Simulation summary

With DFT-r2SCAN, we obtain for Sr$_3$Sn$_2$O$_7$ (Cmcm) a density of 5.97 g/cc, an energy above the lowest-energy combination of other phases of 1 meV atom⁻¹ and a crystal binding energy relative to isolated atoms of 5.22 eV per atom.
With DFT-r2SCAN, we obtain for the (110) surface of InAs a r2SCAN-calculated energy of nondissociative adsorption of CH$_4$ of -0.10 eV.
Calculations on the (110) surface of C11b Hf$_2$Cu with DFT-r2SCAN yield a vacuum work function of 3.98 eV.
Calculations on HfRh$_4$In$_3$ (P4/mmm) with r2SCAN+rVV10 yield a magnetization M of 0.00 μ_B/atom.